Formula	Space group	System	Theory	Volume per atom [Å3/atom]
GeI₃	#148	at 4 GPa	HSE06+D3	34.2